DFT results

With r2SCAN+rVV10+SOC, we obtain for the (10-10) surface of Ti3MoAl2 (P-3m1) (3.9 Å film) an electronic DOS in a window of about ±0.2 eV centered on the Fermi energy of 1.216 states/eV per atom.
With PBEsol, we obtain for L12 Pu₃Ga (remark: not the ground state) an electronic DOS in a window of about ±0.2 eV centered on the Fermi energy of 3.125 states/eV per atom, a Fermi velocity averaged over the Fermi surface of 1.172 10⁵ m/s, a spin polarisation near the Fermi level of 73.69 % and a largest atomic spin magnetic moment of 4.985 μB.
With LDA, we obtain for a (010) film of CrPt5 (about 12 Å thick) an electronic DOS in a window of about ±0.2 eV centered on the Fermi energy of 1.323 states/eV per atom, a spin polarisation near the Fermi level of 42.88 % and a largest atomic spin magnetic moment of 2.200 μB.
With optPBE-vdW, we obtain for a (001) slab of Ti₅Mo (P1̄) (19.8 Å film) an electronic DOS in a window of about ±0.2 eV centered on the Fermi energy of 1.466 states/eV per atom.
Calculations on a (110) slab of Pt₂Ni₈Ga (C2/m) (10.4 Å film) with r2SCAN yield an electronic DOS in a window of about ±0.2 eV centered on the Fermi energy of 0.980 states/eV per atom, a spin polarisation near the Fermi level of -58.48 % and a largest atomic spin magnetic moment of 0.861 μB.
Calculations on an isolated sheet of NbMo₃S₈ (Cm) (1 layer) with rVV10 yield an electronic DOS in a window of about ±0.2 eV centered on the Fermi energy of 0.329 states/eV per atom.
With r2SCAN, we obtain for a (110) slab of ordered TaW₀.₈Mo₀.₂ (P4/mmm) (9.1 Å film) (remark: doubtful) an electronic DOS in a window of about ±0.2 eV centered on the Fermi energy of 0.714 states/eV per atom.
With MS-PBEl, we obtain for a (100) slab of VMo₄ (C2/m) (6.3 Å film) an electronic DOS in a window of about ±0.2 eV centered on the Fermi energy of 0.842 states/eV per atom.